DFT results

Pt2Ni3CoAl6 (Amm2)
functional: rev-vdW-DF2
remark: doubtful: it includes the strain energy of another functional's geometry
ΔH_f: -0.7 eV per atom

AgAu2InBi2 (P-4m2)
functional: GGA-PBEsol
mass per unit volume: 11.59 g/cc
nearest-neighbor distance averaged over all atoms: 2.886 Å
length of lattice vector a: 4.695 Å
c: 6.725 Å
mean bond length between the Bi site and its 4 nearest neighbours: 2.887 Å

Ba2CaRuSe6 (I4/m), +2.4% biaxial strain in the (001) plane, other dimensions held
functional: r2SCAN meta-GGA
magnetization M: 0.1 μB/atom

tin sesquiselenide (Sn2Se3) (R-3m)
functional: r2SCAN+rVV10
cell volume per atom: 27 Å^3/atom